Simulation summary

According to DFT (r2SCAN), interstitial hydrogen in amorphous indium scandium oxide (In:Sc = 5:1) (charge +1, hydroxyl O bonded to Sc at 2.13, 2.18 and 2.52 Å, next O at 1.61 Å from H) (remark: a learned potential made the glass; this method's wavenumbers just missed their lab check) has a harmonic O-H stretching frequency of 2834 cm⁻¹, a length of the O–H bond of 1.010 Å and a Q_B(H) of 0.61 e.
According to DFT (r2SCAN), interstitial hydrogen in amorphous indium tungsten oxide (In:W = 14:1) (charge +1, hydroxyl O bonded to In at 2.12, 2.16 and 2.33 Å, next O at 1.42 Å from H) (remark: a learned potential made the glass; this method's wavenumbers just missed their lab check) has a harmonic O-H stretching frequency of 2468 cm⁻¹, a length of the O–H bond of 1.028 Å and a Q_B(H) of 0.64 e.
According to DFT (r2SCAN), O-deficient site (V_O) with added H close to the a-HfO₂/a-InGa₃Zn₂O₈ interface (2.0 angstroms inside the HfO₂ (amorphous) from interface 1) (remark: one site in one model; the passivant doesn't stay bonded at the defect; its depth differs with its charge; this method missed its lab check) has a harmonic O-H stretching-mode wavenumber (q = +3) of 3719 cm⁻¹, an anharmonic O–H stretching frequency, charge state +3 of 3541 cm⁻¹, a harmonic O-D stretch wavenumber at charge state +3 of 2708 cm⁻¹ and an anharmonically corrected O-D stretch wavenumber for charge state +3 of 2613 cm⁻¹.
At the DFT (r2SCAN) level, interstitial H in amorphous In-Ti oxide (In:Ti = 5:1) (charge -1, as a hydroxyl whose O is bonded to In at 2.17 Å, In at 2.24 Å, with the next O 1.55 Å from H) (remark: a learned potential made the glass; this method's wavenumbers just missed their lab check) shows a harmonic O-H stretching frequency of 3063 cm⁻¹, a length of the O–H bond of 0.994 Å and a Q_B(H) of 0.61 e.